Computed values

Compound  Symmetry  Functional  Average volume per atom [A^3/atom]
gamma-InSe  R3m  PET-MAD-S 1.6+D3(BJ) (machine-learned potential)  29.2
Pb6Te3Se2S  Pmm2  r2SCAN+rVV10  31.2
Ga2S2Te  R-3m  DFT (LDA)  20.6
La8As5S3  R-3m  r2SCAN+D3(BJ)-ATM  27.9
V6W  P-1  DFT (r2SCAN)  13.7
Pd5CuGa6  Cmmm  DFT (r2SCAN)  14.4
CoNi2Zn  I4/mmm  DFT (r2SCAN)  11.2
ordered CaZn0.5Cd0.5P  P2/m  DFT (r2SCAN)  22.8
CoPd3PtNi4  Fmm2  PET-OMat-S (machine-learned potential)  13.0
MgSc2B6  P6/mmm  r2SCAN+SOC  9.9
ZrAgInSn  Pmmm  PET-OMat-S (machine-learned potential)  21.4
NaGaSe2  I-42d  MACE-MPA-0 (machine-learned potential)  27.2